DFT results

At the HSE06 hybrid DFT level, a pair made of Ti at the Al position and Mg at the Al position in 2H-AlN (charge -1, spin 1/2, about Cs symmetry, nucleus: Al with 4 N at 1.87 to 1.91 Å, 3.18 Å from the atom with the most spin, mean of 2 alike) shows a ²⁷Al C$_Q$ of -2.78 MHz, an asymmetry parameter η of 0.86, a local spin population from Voronoi analysis of 0.006 electrons, a s-orbital spin population in the atom's PAW sphere of 0.001 electrons, a p-orbital spin population in the atom's PAW sphere of 0.002 electrons and an integrated d spin density inside the atomic PAW sphere of 0.001 electrons.

According to r2SCAN on HSE06 geometries, a pair made of Zn at the Al position and Ge at the Al position in corundum (Al$_2$O$_3$) (charge +1, spin 1/2, about C1 symmetry, nucleus: Al with 6 O at 1.85 to 1.95 Å, 1.86 Å from the atom with the most spin) has a ²⁷Al C$_Q$ of -1.79 MHz and a local spin population from Voronoi analysis of -0.003 electrons.